First-principles data

Am$_{2}$O$_{2}$Br (C2/m) was studied in DFT-r2SCAN, where its Br 4p orbital occupancy per atom equals 5.3 and its bromine 4p band centre (filled states only, Fermi level at zero) equals -5.06 eV.

Within DFT-r2SCAN, YCuSi (I4$_{1}$md) is found to have a Fermi-level DOS projected onto Y 4d orbitals (per eV per Y atom) of 0.96, a Fermi-level DOS projected onto Cu 3d orbitals (per eV per Cu atom) of 0.14 and a Fermi-level DOS projected onto Si 3p orbitals (per eV per Si atom) of 0.40.

Zr$_{4}$Ir (I4/m) was studied in DFT-r2SCAN, where its Fermi-level DOS projected onto Zr 4d orbitals (per eV per Zr atom) equals 0.99 and its Fermi-level DOS projected onto Ir 5d orbitals (per eV per Ir atom) equals 0.34.

Within r2SCAN + spin-orbit coupling, KNa$_{2}$PS$_{4}$ (I$\bar{4}$2m) is found to have a spin splitting of the valence band of 0.00 meV and a magnitude of the conduction-band spin splitting of 0.00 meV.

Sc4TiPd5 (P4/mmm) was studied in DFT-r2SCAN, where its ε$_{1}$ at 633 nm equals -5.3 and its imaginary dielectric function ε$_{2}$(633 nm) equals 5.9.

MnSc$_{2}$VO$_{6}$ (P1) was studied in r2SCAN+U, where its C11 equals 310 GPa, its C12 equals 154 GPa, its C13 equals 109 GPa, its C22 equals 282 GPa, its C23 equals 106 GPa and its C33 equals 242 GPa.

Within DFT-r2SCAN, La$_{5}$RuGe$_{2}$ (Pbam) is found to have a B$_{0}$ of 53 GPa.

Within DFT-r2SCAN, Sr$_{24}$Ta$_{8}$O$_{43}$ (P1) is found to have a formation energy of -3.15 eV per atom.

Within DFT-r2SCAN, Co$_{2}$SbTe$_{3}$ (Pm) is found to have an average atomic basin volume of cobalt from Bader analysis of 12.8 Å³, an average atomic basin volume of antimony from Bader analysis of 24.4 Å³ and an average atomic basin volume of tellurium from Bader analysis of 26.5 Å³.

Ag4Sb (I4/m) was studied in DFT-r2SCAN, where its free-carrier plasma energy without interband screening equals 5.39 eV, its lowest bare plasma energy over all polarisations equals 4.84 eV, its lowest bulk plasmon energy equals 8.98 eV, its localised surface plasmon Q factor (−ε$_{1}$/ε$_{2}$) for 633 nm light equals 0.42, its solar-weighted absorptance of an optically thick sample equals 33 % and its visible transmittance T$_{vis}$ at a film thickness of 10 nm equals 21 %.

La$_{2}$AgSe (Cmcm) was studied in r2SCAN+rVV10, where its modulus of elasticity in shear equals 23.1 GPa, its modulus of elasticity equals 61.7 GPa, its ν equals 0.34, its density equals 6.73 g/cc, its bulk modulus equals 62.2 GPa and its universal anisotropy index A^U equals 2.3.

Within DFT-r2SCAN, Ta$_{2}$Nb$_{6}$W (P$\bar{1}$) is found to have a density of states at the Fermi energy including spin-orbit interaction of 1.18 per eV per atom and a binding energy per atom relative to free atoms (SOC included) of 6.75 eV per atom.